First-principles data

[HSE06] ordered Ba0.5Sr0.5AgSbSe3 (space group Pm, #6): atomic volume = 27.7 Å^3/atom
[PBEsol] Co4PtNi3 (space group R3m): atomic volume = 11.2 Å^3/atom
[PBEsol] YbNi2Ge2 (space group I4/mmm, #139): atomic volume = 15.6 Å^3/atom
[PBEsol] NaTlO2 (space group I4_1/amd, #141): atomic volume = 13.5 Å^3/atom